First-principles data

[DFT-PBEsol] rhombohedral indium chromium oxide InCrO2 (R-3m) (remark: doubtful): density of states within about 0.2 eV of the Fermi level = 0.321 states/eV per atom
[r2SCAN+rVV10+SOC] tetragonal intermetallic Zr4AuAg (P4/mmm), (101) surface, 12.5-Å-thick slab: work function = 3.34 eV
[DFT-PBEsol] rhombohedral zinc rhenium fluoride ZnReF6 (R-3), Cd dopant on a Zn site (Cd_{Zn}), 1 in every 4 substituted: substitution energy = 0.52 eV
[DFT (r2SCAN)] tetragonal LiCdPSe4 (I-4), (100) surface, 12.4-Å-thick slab: ionization energy = 6.10 eV